Calculated properties

According to PBEsol, a neutral Li interstitial in SnSiGe2 (P3m1) (36-atom cell) has a maximum host-atom displacement Δr_max of 0.060 angstrom.
According to PBE, the point defect Oᵢ⁰ in rhombohedral Li₁₆Nb₂N₈O (R3̄, No. 148) (27-atom cell) has a maximum host-atom displacement Δr_max of 0.604 angstrom.
According to r2SCAN, the point defect Znᵢ⁰ in trigonal MgZn₃O₄ (P3m1, No. 156) (32-atom cell) has a maximum host-atom displacement Δr_max of 0.807 angstrom.
According to r2SCAN, the point defect Cuᵢ⁰ in monoclinic Cd₃SeTe₂ (C2, No. 5) (24-atom cell) has a maximum host-atom displacement Δr_max of 1.268 angstrom.
At the r2SCAN level, the point defect Hᵢ⁰ in trigonal GaSb (P3m1, No. 156) (36-atom cell) shows a maximum host-atom displacement Δr_max of 1.060 angstrom.
At the PBEsol level, the point defect Cᵢ⁰ in tetragonal IrAgCuAl₉ (P4mm, No. 99) (24-atom cell) shows a maximum host-atom displacement Δr_max of 0.564 angstrom.
At the PBE level, the point defect Sᵢ⁰ in tetragonal Cu₂InGaS₄ (I4̄, No. 82) (32-atom cell) shows a maximum host-atom displacement Δr_max of 0.913 angstrom.
At the PBE level, the point defect Hᵢ⁰ in tetragonal HfZrGe₂O₈ (I4̄, No. 82) (24-atom cell) shows a maximum host-atom displacement Δr_max of 0.270 angstrom.
At the PBEsol level, the point defect V_O⁰ (site 3 of 3) in orthorhombic tridymite (SiO₂) (C222₁, No. 20) (36-atom cell) (remark: doubtful) shows a maximum host-atom displacement Δr_max of 0.675 angstrom.
At the r2SCAN level, the point defect Nᵢ⁰ in rhombohedral LiNO₃ (R3̄c, No. 167) (30-atom cell) shows a maximum host-atom displacement Δr_max of 1.087 angstrom.
According to PBE, the point defect V_C⁰ (next to 1 Si) in trigonal GeSi₂C₂Sn (P3m1, No. 156) (24-atom cell) has a maximum host-atom displacement Δr_max of 0.112 angstrom.
At the PBEsol level, a neutral Sn interstitial in Ag9In2Sn (P2/m) (24-atom cell) shows a maximum host-atom displacement Δr_max of 1.414 angstrom.
At the r2SCAN level, a neutral Ne interstitial in Cs2SnI6 (Fm-3m) (36-atom cell) shows a maximum host-atom displacement Δr_max of 0.040 angstrom.
According to PBE+D3(BJ), the point defect Fᵢ⁰ in trigonal NbMoS₂Se₂ (P3m1, No. 156) (under -0.8% of biaxial strain in the (0001) plane, 24-atom cell) has a maximum host-atom displacement Δr_max of 1.162 angstrom.
According to PBE, the point defect Inᵢ⁰ in hexagonal InScS₃ (P6₃/mmc, No. 194) (30-atom cell) has a maximum host-atom displacement Δr_max of 1.299 angstrom.
At the PBEsol level, the point defect Cᵢ⁰ in tetragonal Sr₂TiNbO₆ (P4/mmm, No. 123) (30-atom cell) shows a maximum host-atom displacement Δr_max of 0.821 angstrom.
According to PBEsol, the point defect V_N⁰ in trigonal InAlNSb (P3m1, No. 156) (36-atom cell) has a maximum host-atom displacement Δr_max of 0.892 angstrom.
At the PBEsol level, the point defect Cᵢ⁰ in tetragonal NbZrCN (P4/mmm, No. 123) (32-atom cell) shows a maximum host-atom displacement Δr_max of 0.350 angstrom.
According to PBE, a neutral O interstitial in BaTiO3 (Amm2) (30-atom cell) has a maximum host-atom displacement Δr_max of 0.734 angstrom.
At the PBEsol level, the point defect Nᵢ⁰ in monoclinic Au₂P₃ (C2/m, No. 12) (30-atom cell) shows a maximum host-atom displacement Δr_max of 0.465 angstrom.
According to PBEsol, the point defect V_Ga⁰ in tetragonal Ga₂NAs (P4̄m2, No. 115) (32-atom cell) has a maximum host-atom displacement Δr_max of 0.538 angstrom.
According to PBE, a neutral Zn interstitial in hcp Zn (P63/mmc) (36-atom cell) has a maximum host-atom displacement Δr_max of 0.586 angstrom.
According to PBE, the point defect Oᵢ⁰ in monoclinic ZnWO₄ (24-atom cell) has a maximum host-atom displacement Δr_max of 0.641 angstrom.
At the r2SCAN+D3(BJ) level, the point defect V_Nb⁰ (site 2 of 2) in orthorhombic Nb₂WMoSe₈ (Pmm2, No. 25) (24-atom cell) (remark: doubtful: the cells may differ in a second way, such as a distortion that only some of them made, so their differences needn't come from the stated change) shows a maximum host-atom displacement Δr_max of 0.073 angstrom.